DFT results

We ran transition-state theory on r2SCAN+rVV10 on the reaction C4H11O3Si* + H2O → Si(nBu)(OH)3 + OH* at a full inhibitor layer of butyltrihydroxysilane (bound by Si(nBu)(OH)3 → SiC4H11O3* + ½ H2; 5.4 per nm²) on bare Cu(111) (1.48 nm² cell, gas at 10 Pa) (remark: this method missed its lab check on layers' densities and losses; a higher saddle may lie on the way; a lower path may exist) and found that its base-10 logarithm of the reverse rate coefficient in s⁻¹ at 250 °C is 13.0 and its log10 of the reactive sticking probability at 250 °C is -10.2.
We ran rev-vdW-DF2//r2SCAN+rVV10 on the reaction [C4H9S]* + Ru(EtCp)2 → EtCp* + [C4H9S]Ru(EtCp) (Ru(EtCp)2 = bis(ethylcyclopentadienyl)ruthenium) at a full inhibitor layer of butanethiol (bound by BuSH → C4H9S* + ½ H2; 5.0 per nm²), less one molecule per cell, on Mo(110), with half a layer of O in threefold hollows (2×1) (1.82 nm² cell) (remark: not checked against measurements; the reference layer relaxed to a lower form) and found that its ΔE, separated reactants → separated products is 3.32 eV.
When the reaction Mo(CO)6 → Mo(CO)5* + CO on wurtzite-phase ZnO(0001) hydroxylated to a coverage of 5.6 bridge-bonded OH per nm² (lateral cell area 1.08 nm², under 10 Pa of gas) is calculated with transition-state theory on HSE06-D3(BJ)//r2SCAN+rVV10 (remark: r2SCAN+rVV10 missed its lab check on sticking probabilities; the polar slab has an unscreened field), the log10(net TOF / s⁻¹) at 150 °C, without competing reactions is -4.7, the log10(net TOF / s⁻¹) at 250 °C, without competing reactions is -3.8, the log10(net TOF / s⁻¹) at 350 °C, without competing reactions is -3.2 and the log10(net TOF / s⁻¹) at 450 °C, without competing reactions is -2.7.
When the reaction Ru(tmm)(CO)3 → Ru(tmm)(CO)2* + CO* (Ru(tmm)(CO)3 = tricarbonyl(trimethylenemethane)ruthenium) at a full inhibitor layer of acetone (bound by acetone → C3H5O* + ½ H2; 3.4 per nm²) on clean (100) surface of TiN (lateral cell area 1.78 nm², under 10 Pa of gas) is calculated with transition-state theory on rev-vdW-DF2//r2SCAN+rVV10 (remark: not checked against measurements; from a constrained structure, not a true saddle; its electronic state is in doubt; with estimated vibrations), the Arrhenius activation energy for reaction from the adsorbed state (250 °C) is 1.54 eV, the base-10 logarithm of the unimolecular rate constant from the adsorbed state in s⁻¹ at 250 °C is -1.8 and the base-10 logarithm of the per-site forward rate in s⁻¹ at 250 °C, assuming no reverse reaction is -12.9.
When the reaction C8H18O3P* + H2O → OctPO3H2 + OH* at a full inhibitor layer of octylphosphonic acid (bound by OctPO3H2 → PC8H18O3* + ½ H2; 5.7 per nm²) on clean ruthenium (0001) surface (slab cell with a surface area of 1.57 nm²) is calculated with optB88-vdW//r2SCAN+rVV10 (remark: r2SCAN+rVV10 missed its lab check on layers' densities and losses; other bonds change too), the ΔE, separated reactants → separated products is 2.22 eV.
When the reaction [C4H9O3P]H* + MoCl5 → [C4H9O3P]MoCl4* + HCl at a full inhibitor layer of butylphosphonic acid (bound by BuPO3H2 → PC4H10O3* + ½ H2; 5.4 per nm²) on clean cobalt (0001) surface (lateral cell area 1.47 nm², under 10 Pa of gas) is calculated with transition-state theory on rev-vdW-DF2//r2SCAN+rVV10 (remark: not checked against measurements; from a constrained structure, not a true saddle; the adsorbed precursor is ionized, so this holds only at about one per cell; the final products' energy is unknown; with estimated vibrations), the log10(net TOF / s⁻¹) at 250 °C, without competing reactions is -44.9, the log10(net TOF / s⁻¹) at 400 °C, without competing reactions is -35.1 and the log10(net TOF / s⁻¹) at 550 °C, without competing reactions is -28.8.
When bis(ethylcyclopentadienyl)ruthenium adsorbed on disordered RuO<sub>2</sub> adlayer on Ru(0001) with surface OH coverage of 3.8 per nm² (model of native RuOx on Ru) (slab cell with a surface area of 1.57 nm²) is calculated with optB88-vdW//r2SCAN+rVV10 (remark: not checked against measurements; its electronic state is in doubt; one patch of a glass that a learned potential made), the adsorption energy of the intact molecule, negative when bound is -1.31 eV.
When MoO2Cl2 adsorbed on a full inhibitor layer of butanethiol (bound by BuSH → C4H9S* + ½ H2; 7.0 per nm²) on bare Rh(111) (0.99 nm² cell, gas at 10 Pa) is calculated with transition-state theory on r2SCAN+rVV10 (remark: not checked against measurements; r2SCAN+rVV10's magnetism here may be an artefact; with estimated vibrations), the log10 of the equilibrium fractional coverage of the molecular (non-dissociated) precursor state at 400 °C, ignoring its reactions is -9.3.
When the reaction [C7H5O2]* + HfCl4 → Cl* + [C7H5O2]HfCl3* at a full inhibitor layer of benzoic acid (bound by PhCOOH → C7H5O2* + ½ H2; 2.0 per nm²) on clean tungsten (110) surface (lateral cell area 1.48 nm², under 10 Pa of gas) is calculated with transition-state theory on rev-vdW-DF2//r2SCAN+rVV10 (remark: not checked against measurements; a higher saddle may lie on the way; from a constrained structure, not a true saddle; the constraint may raise the top; the product can fall back, so it assumes a further step that takes 1 s; with estimated vibrations), the log10(net TOF / s⁻¹) at 150 °C, without competing reactions is -9.6, the log10(net TOF / s⁻¹) at 250 °C, without competing reactions is -10.5 and the log10(net TOF / s⁻¹) at 350 °C, without competing reactions is -11.0.
When the reaction [C2H5O]* + MoCl5 → Cl* + [C2H5O]MoCl4 at a full inhibitor layer of ethanol (bound by EtOH → C2H5O* + H*; 5.1 per nm²) on clean C54-TiSi<sub>2</sub>(001) (slab cell with a surface area of 1.57 nm²) is calculated with optB88-vdW//r2SCAN+rVV10 (remark: not checked against measurements; an unconfirmed saddle; the slab has a lower form), the transition-state energy referenced to the reactants at infinite separation is -0.62 eV.
We ran transition-state theory on r2SCAN+rVV10 on the reaction O-H* + Hf(MeCp)2Me(OMe) → O-Hf(MeCp)2Me* + MeOH (Hf(MeCp)2Me(OMe) = methoxo(methyl)bis(methylcyclopentadienyl)hafnium) at a full inhibitor layer of ethanol (bound by EtOH + OH* → C2H5O* + H2O; 5.9 per nm²), less one molecule per cell, on amorphous HfO<sub>2</sub> with 6.7 OH per 100 Å² of surface (lateral cell area 1.19 nm², under 10 Pa of gas) (remark: not checked against measurements; a spectator ligand has slipped on or left its metal; one patch of a glass that a learned potential made; with estimated vibrations) and found that its log10(A / s⁻¹) for the reaction from the adsorbed state at 250 °C is 10.8 and its base-10 logarithm of the unimolecular rate constant from the adsorbed state in s⁻¹ at 250 °C is -16.2.
We ran transition-state theory on r2SCAN+rVV10 on the reaction [C2H5O]* + Mo(NtBu)2(NMe2)2 → NMe2* + [C2H5O]Mo(NtBu)2(NMe2) (Mo(NtBu)2(NMe2)2 = bis(tert-butylimido)bis(dimethylamido)molybdenum) at a full inhibitor layer of ethanol (bound by EtOH + OH* → C2H5O* + H2O; 5.4 per nm²), less one molecule per cell, on amorphous Al2O3 with 7.2 OH per nm² (1.11 nm² cell, gas at 10 Pa) (remark: not checked against measurements; crowded by its periodic images; from a constrained structure, not a true saddle; in the adsorbed product the ligand only bridges to the surface; one patch of a glass that a learned potential made; the constraint may raise the top; the slab has a lower form; with estimated vibrations) and found that its log10(net TOF / s⁻¹) at 150 °C, without competing reactions is -16.2, its log10(net TOF / s⁻¹) at 250 °C, without competing reactions is -14.2 and its log10(net TOF / s⁻¹) at 350 °C, without competing reactions is -12.8.
We ran transition-state theory on optB88-vdW//r2SCAN+rVV10 on the reaction [C4H9S]* + MoO2Cl2 → Cl* + [C4H9S]MoO2Cl at a full inhibitor layer of butanethiol (bound by BuSH + NH2* → C4H9S* + NH3; 3.4 per nm²), less one molecule per cell, on Si(100)-(2×1), with one NH2 and one H on each dimer, and every NH2 on the same side of the row (1.18 nm² cell, gas at 10 Pa) (remark: not checked against measurements; with estimated vibrations) and found that its base-10 logarithm of the unimolecular rate constant from the adsorbed state in s⁻¹ at 400 °C is 1.1.
We ran transition-state theory on HSE06-D3(BJ)//r2SCAN+rVV10 on the reaction MoOCl3* + H2 → MoHCl3(OH)* on AlN(0001) surface (3/4 ML NH<sub>2</sub> + 1/4 ML NH<sub>3</sub> atop Al) bearing N-MoOCl<sub>3</sub>* formed from N-H* and MoOCl<sub>4</sub> with release of HCl (lateral cell area 1.00 nm², under 10 Pa of gas) (remark: not checked against measurements; the polar slab has an unscreened field; the precursor's own reaction is doubtful; the product can fall back, so it assumes a further step that takes 1 s; with estimated vibrations) and found that its log10(net TOF / s⁻¹) at 150 °C, without competing reactions is -20.8, its log10(net TOF / s⁻¹) at 250 °C, without competing reactions is -16.2, its log10(net TOF / s⁻¹) at 350 °C, without competing reactions is -13.8 and its log10(net TOF / s⁻¹) at 450 °C, without competing reactions is -13.4.
When MoCl5 adsorbed on a full inhibitor layer of (dimethylamino)trimethylsilane (bound by SiMe3(NMe2) + H* → SiC3H9* + C2H7N; 3.3 per nm²) on Si<sub>0.5</sub>Ge<sub>0.5</sub>(100) whose mixed Si-Ge dimers bear OH on Si and H on Ge, on alternating sides of the row (slab cell with a surface area of 1.22 nm²) is calculated with transition-state theory on HSE06-D3(BJ)//r2SCAN+rVV10 (remark: not checked against measurements; its electronic state is in doubt; one random arrangement of the alloy; with estimated vibrations), the Arrhenius E<sub>a</sub> for molecular desorption at 400 °C is 0.54 eV, the log10 of the rate coefficient for molecular desorption in s⁻¹ at 250 °C is 11.3, the log10 of the rate coefficient for molecular desorption in s⁻¹ at 400 °C is 12.5 and the log10 of the rate coefficient for molecular desorption in s⁻¹ at 550 °C is 13.2.
When the reaction O-[C6H11]* + Ru(EtCp)2 → O-Ru(EtCp)* + [C6H11]EtCp* (Ru(EtCp)2 = bis(ethylcyclopentadienyl)ruthenium) at a full inhibitor layer of 3-hexyne (bound by hexyne + H* → C6H11*; 2.8 per nm²), less one molecule per cell, on Co native oxide surface model: wurtzite CoO(0001), 5.7 OH/nm², all bridging (lateral cell area 1.40 nm², under 10 Pa of gas) is calculated with transition-state theory on r2SCAN+rVV10 (remark: not checked against measurements; a higher saddle may lie on the way; an unconfirmed saddle; with estimated vibrations), the log10(A / s⁻¹) for the reaction from the adsorbed state at 250 °C is 12.1 and the base-10 logarithm of the unimolecular rate constant from the adsorbed state in s⁻¹ at 250 °C is -19.7.
We ran r2SCAN+rVV10 on bis(acetylacetonato)dicarbonylruthenium adsorbed on hydroxylated (-111) surface of monoclinic ZrO<sub>2</sub>, with 4.5 bridging OH groups per nm² (slab cell with a surface area of 1.33 nm²) (remark: not checked against measurements; crowded by its periodic images; includes a rearrangement of the surface; the adsorbed molecule has a nearly broken bond) and found that its adsorption energy of the intact molecule, negative when bound is -2.11 eV.
We ran r2SCAN+rVV10 on the reaction MoCl5 → MoCl4* + Cl* (opening one of the surface's Si-O bonds) on OCH<sub>3</sub>-covered SiO<sub>2</sub>(101) in the α-cristobalite phase with an areal density of 4.9 OCH<sub>3</sub>/nm² (slab cell with a surface area of 1.63 nm²) (remark: not checked against measurements) and found that its reaction energy from the separated reactants to the adsorbed products is 0.98 eV.
When bis(ethylcyclopentadienyl)ruthenium adsorbed on a full inhibitor layer of pinacolborane (bound by HBpin + H* → BC6H12O2* + H2; 1.7 per nm²) on a-Si<sub>3</sub>N<sub>4</sub> with 4.3 NH<sub>2</sub>/nm² and 4.3 NH/nm² (slab cell with a surface area of 1.16 nm²) is calculated with transition-state theory on optB88-vdW//r2SCAN+rVV10 (remark: not checked against measurements; one patch of a glass that a learned potential made; the slab has a lower form; with estimated vibrations), the Arrhenius E<sub>a</sub> for molecular desorption at 250 °C is 0.87 eV, the log10 of the rate coefficient for molecular desorption in s⁻¹ at 150 °C is 7.8, the log10 of the rate coefficient for molecular desorption in s⁻¹ at 250 °C is 9.8 and the log10 of the rate coefficient for molecular desorption in s⁻¹ at 350 °C is 11.2.
We ran rev-vdW-DF2//r2SCAN+rVV10 on the reaction [C6H5N]H* + Hf(NMe2)4 → [C6H5N]Hf(NMe2)3* + HNMe2 (Hf(NMe2)4 = tetrakis(dimethylamido)hafnium) at a full inhibitor layer of aniline (bound by aniline + OH* → C6H6N* + H2O; 3.3 per nm²), less one molecule per cell, on La<sub>2</sub>O<sub>3</sub>(0001) (hexagonal, hydroxylated, 10.0 OH/nm²) (slab cell with a surface area of 1.20 nm²) (remark: not checked against measurements; the slab has a lower form; the surface has many forms, and lower ones may exist) and found that its transition-state energy referenced to the reactants at infinite separation is 0.49 eV, its activation energy from the adsorbed state is 1.27 eV, its reaction energy from the separated reactants to the adsorbed products is 0.09 eV and its ΔE, separated reactants → separated products is 0.05 eV.
When the reaction [C4H9S]* + Ru(EtCp)2 → EtCp* + [C4H9S]Ru(EtCp) (Ru(EtCp)2 = bis(ethylcyclopentadienyl)ruthenium) at a full inhibitor layer of butanethiol (bound by BuSH → C4H9S* + H*; 2.5 per nm²) on clean (100) surface of TiC (lateral cell area 1.21 nm², under 10 Pa of gas) is calculated with transition-state theory on r2SCAN+rVV10 (remark: not checked against measurements; from a constrained structure, not a true saddle; the separated products may be too high; with estimated vibrations), the log10(net TOF / s⁻¹) at 150 °C, without competing reactions is -30.1, the log10(net TOF / s⁻¹) at 250 °C, without competing reactions is -24.6 and the log10(net TOF / s⁻¹) at 350 °C, without competing reactions is -20.8.
When the reaction HfCp(OMe)3 → C8H13HfO3* + H* (by C-H scission, with the H going to the surface's N; HfCp(OMe)3 = (cyclopentadienyl)trimethoxohafnium) on bare c-TaN(100) (distorted) (slab cell with a surface area of 1.54 nm²) is calculated with optB88-vdW//r2SCAN+rVV10 (remark: r2SCAN+rVV10 missed its lab check on barriers; a structure isn't fully relaxed; its electronic state is in doubt; the ideal slab's distortion is peculiar to this cell), the transition-state energy referenced to the reactants at infinite separation is -2.76 eV.